Calculated properties

Task: estimate the DFT-r2SCAN result for a vacancy–C defect pair (Vac_Sc–C_i) in scandium trialuminide [Pm-3m] (remark: not checked against measurements; probably only metastable against splitting into two defects).
Answer: formation energy above that of the most favorable C site, at the Al-rich extreme where the formation energy of a native defect falls to zero 0.19 eV, formation energy above that of the most favorable C site, at the Sc-rich extreme where the formation energy of a native defect falls to zero 2.78 eV and ΔE_f relative to the most stable C site (midpoint chemical potentials) 1.48 eV

Q: What does DFT-r2SCAN give for the V_Si–Ar complex in pentatitanium trisilicide [P6_3/mcm] (Ar in 8-fold Ti coordination)?
A: The Ar vibrational energy ħω (lowest of three modes, frozen host lattice) is 8 meV, the Ar LVM energy (middle of 3 modes, fixed host) is 20 meV and the energy of the highest of the three local vibrational modes of Ar in a frozen host lattice is 22 meV.

Q: What does r2SCAN molecular dynamics give for the hafnium recoil atom in hafnium oxide (baddeleyite, monoclinic angle β = 99°, a < b < c, 7 O nearest neighbours, 192-atom box at 0 K, PKA kicked along [-0.66 0.46 -1], 10° off the direction to a bonded neighbour, path passing 0.4 Å from the O atom 2.2 Å in front, single trajectory with a 61.6 eV PKA)?
A: The ΔE_pot at 1043.43 fs (relative to the pristine crystal) is 18.14 eV.

Task: estimate the result of a mean-field microkinetic model on RPBE//rev-vdW-DF2 (worse than guessing on published processes) for thermal ALD of CuAl2 on Al/Cu-terminated θ-CuAl2(101) from Cu(hfac)(vtms), then Al(CH3)3, then H2 (doses: 10 Pa for 2 s then 100 Pa for 10 s then 100 Pa for 10 s, with 5 s purges, hfac: hexafluoroacetylacetonate, vtms: vinyltrimethylsilane, SiC5H12) (remark: this model missed its lab check; the precursor already loosens a ligand as it lands; the model has no sink for the precursor's carbon, so any that stays limits growth; saturation is unsure, as dense layers rebuild the surface; no growth of CuAl2, with solid C favoured; that may be false, as this functional puts deposition too far uphill).
Answer: net growth per cycle (GPC) of Al at 100 °C 0.00 atoms/nm², net growth per cycle (GPC) of Cu at 100 °C 0.00 atoms/nm², net growth per cycle (GPC) of Al at 200 °C 0.00 atoms/nm² and net growth per cycle (GPC) of Cu at 200 °C 0.00 atoms/nm²